Computed values

* 2H-SiC [P6₃mc, hexagonal]: DFT-PBE energy relative to the P3m1 structure 2.58 meV/atom